| crystal | symmetry | system | functional | remark | result |
|---|---|---|---|---|---|
| Zn_i in amorphous Si<sub>2</sub>N<sub>2</sub>O | - | E<sub>F</sub> − E<sub>VBM</sub> = E<sub>g</sub>/2 | PBEsol on r2SCAN geometries | not checked against measurements; a learned potential made the glass; no lower charge was tried; the guest binds to a flaw of the glass in some cells | most stable charge state 0.00 e |
| interstitial Ta in OSG (SiCOH) (a quarter of bridging linkages CH<sub>2</sub>) | - | E<sub>F</sub> − E<sub>VBM</sub> = E<sub>g</sub>/2 | PBEsol on r2SCAN geometries | not checked against measurements; the glass is a bond-switching model; no lower charge was tried | most stable charge state 1 e |
| Ru_i in amorphous Zn<sub>2</sub>SiO<sub>4</sub> | - | E<sub>F</sub> − E<sub>VBM</sub> = E<sub>g</sub>/2 | DD-PBE0 on r2SCAN geometries | not checked against measurements; a learned potential made the glass | most stable charge state 2 e |
| SiC | P63mc | B on Si's site at the Si core of the Frank partial of vacancy type, 4H polytype, Burgers vector 1/4[0001], line along ⟨11-20⟩, fault plane (0001), lowest core structure found, one defect per 12.3 Å of line | HSE06 on r2SCAN geometries | not checked against measurements | most stable charge state (at the core, Fermi level at mid-gap) 1 e; most stable charge state (in the bulk, Fermi level at mid-gap) -1 e; transition level above the bulk valence band (+1/0, at the core) 1.58 eV; transition level above the bulk valence band (0/-1, at the core) 1.85 eV; transition level above the bulk valence band (0/-1, in the bulk) 0.15 eV |
| GaSb | F-43m, cubic | substitutional Zn on the Ga site at the Ga-core 90° Shockley partial, Burgers vector 1/6⟨112⟩, line along ⟨110⟩, glide plane (111), core structure: glide set, with the double-period reconstruction, one defect per 17.3 Å of line | HSE06 on r2SCAN geometries | not checked against measurements; an electronic state is unsure | most stable charge state (at the core, Fermi level at mid-gap) -1 e; most stable charge state (in the bulk, Fermi level at mid-gap) -1 e |
| GaP | F-43m, cubic | Mg_Ga at the Ga core of the Lomer edge dislocation, Burgers vector 1/2⟨110⟩, line along ⟨110⟩, glide plane (001), core structure: 5/7 ring, one defect per 15.4 Å of line | HSE06 on r2SCAN geometries | not checked against measurements; the crystal between the cell's cores is strongly sheared | most stable charge state (at the core, Fermi level at mid-gap) -1 e; most stable charge state (in the bulk, Fermi level at mid-gap) -1 e |
| Y_i in amorphous AlN | - | E<sub>F</sub> − E<sub>VBM</sub> = E<sub>g</sub>/2 | DD-PBE0 on r2SCAN geometries | not checked against measurements; a learned potential made the glass | most stable charge state 1 e |
| Fe_i in amorphous Al<sub>2</sub>O<sub>3</sub> | - | E<sub>F</sub> − E<sub>VBM</sub> = E<sub>g</sub>/2 | DD-PBE0 on r2SCAN geometries | not checked against measurements; a learned potential made the glass | most stable charge state 2 e |
| extra Ge atom in organosilicate glass (SiCOH) with one methyl group to each Si | - | E<sub>F</sub> − E<sub>VBM</sub> = E<sub>g</sub>/2 | HSE06 on r2SCAN geometries | not checked against measurements; the glass is a bond-switching model; no lower charge was tried | most stable charge state 0.00 e |
| an extra Ag atom in organosilicate glass (SiCOH) with two methyl groups to three Si | - | Fermi level at mid-gap | HSE06 on r2SCAN geometries | not checked against measurements; the glass is a bond-switching model | most stable charge state 1 e |
| Sn_i in amorphous Ta<sub>2</sub>O<sub>5</sub> | - | E<sub>F</sub> − E<sub>VBM</sub> = E<sub>g</sub>/2 | DD-PBE0 on r2SCAN geometries | not checked against measurements; a learned potential made the glass | most stable charge state 2 e |
| an extra In atom in amorphous TiO2 | - | Fermi level at mid-gap | HSE06 on r2SCAN geometries | not checked against measurements; a learned potential made the glass | most stable charge state 3 e |
| extra La atom in porous organosilicate glass (SiCOH) with two methyl groups to three Si | - | E<sub>F</sub> − E<sub>VBM</sub> = E<sub>g</sub>/2 | HSE06 on r2SCAN geometries | not checked against measurements; the glass is a bond-switching model; a higher charge may be more stable | most stable charge state 1 e |
| an extra Ni atom in amorphous LaAlO3 | - | Fermi level at mid-gap | HSE06 on r2SCAN geometries | not checked against measurements; a learned potential made the glass | most stable charge state 2 e |
| BAs | F-43m, cubic | substitutional P on the B site at the B-core 90° Shockley partial, Burgers vector 1/6⟨112⟩, line along ⟨110⟩, glide plane (111), core structure: glide set, with the double-period reconstruction, one defect per 13.5 Å of line | HSE06 on r2SCAN geometries | not checked against measurements | most stable charge state (at the core, Fermi level at mid-gap) 2 e; most stable charge state (in the bulk, Fermi level at mid-gap) 2 e; transition level above the bulk valence band (+2/+1, in the bulk) 1.01 eV; transition level above the bulk valence band (+1/0, in the bulk) 1.43 eV |
| La_i in amorphous ZrSiO<sub>4</sub> | - | E<sub>F</sub> − E<sub>VBM</sub> = E<sub>g</sub>/2 | r²SCAN | not checked against measurements; a learned potential made the glass | most stable charge state 3 e |
| an extra Ni atom in amorphous ZrO2 | - | Fermi level at mid-gap | r2SCAN+rVV10 on r2SCAN geometries | not checked against measurements; a learned potential made the glass | most stable charge state 2 e |
| Ir_i in amorphous ZnSnO<sub>3</sub> | - | E<sub>F</sub> − E<sub>VBM</sub> = E<sub>g</sub>/2 | PBEsol on r2SCAN geometries | not checked against measurements; a learned potential made the glass; an electronic state is unsure | most stable charge state 3 e |
| Ru_i in amorphous WO<sub>3</sub> | - | E<sub>F</sub> − E<sub>VBM</sub> = E<sub>g</sub>/2 | r²SCAN | not checked against measurements; a learned potential made the glass | most stable charge state 3 e |
| Si | Fd-3m, cubic | Cd_Si at the 90° Shockley partial, Burgers vector 1/6⟨112⟩, line along ⟨110⟩, glide plane (111), core structure: glide set, with the double-period reconstruction, one defect per 15.4 Å of line | HSE06 on r2SCAN geometries | not checked against measurements | most stable charge state (at the core, Fermi level at mid-gap) 0.00 e; most stable charge state (in the bulk, Fermi level at mid-gap) -1 e; transition level above the bulk valence band (0/-1, at the core) 0.70 eV; transition level above the bulk valence band (-1/-2, at the core) 0.84 eV; transition level above the bulk valence band (+1/0, in the bulk) 0.20 eV; transition level above the bulk valence band (0/-1, in the bulk) 0.47 eV |
| Rh_i in amorphous In<sub>2</sub>O<sub>3</sub> | - | E<sub>F</sub> − E<sub>VBM</sub> = E<sub>g</sub>/2 | HSE06 on r2SCAN geometries | not checked against measurements; a learned potential made the glass; charge or spin leaves the guest in some cells; an electronic state is unsure | most stable charge state 3 e |
| GaN | P63mc | interstitial Li at the threading edge (a-type) dislocation, Burgers vector 1/3⟨11-20⟩, line along [0001], glide plane (1-100), core structure: 8 ring, one defect per 10.4 Å of line | HSE06 on r2SCAN geometries | not checked against measurements | most stable charge state (at the core, Fermi level at mid-gap) 1 e; most stable charge state (in the bulk, Fermi level at mid-gap) 1 e; transition level above the bulk valence band (+1/0, at the core) 2.20 eV; transition level above the bulk valence band (0/-1, at the core) 2.22 eV |
| Ti_i in amorphous Si<sub>4</sub>O<sub>5</sub>N<sub>2</sub> | - | E<sub>F</sub> − E<sub>VBM</sub> = E<sub>g</sub>/2 | PBEsol on r2SCAN geometries | not checked against measurements; a learned potential made the glass; no lower charge was tried | most stable charge state 0.00 e |
| added Cr atom in a-SiN:H (H content 20 at.%) | - | E<sub>F</sub> − E<sub>VBM</sub> = E<sub>g</sub>/2 | HSE06 on r2SCAN geometries | not checked against measurements; the glass is a bond-switching model; no lower charge was tried; the guest binds to a flaw of the glass in some cells | most stable charge state 0.00 e |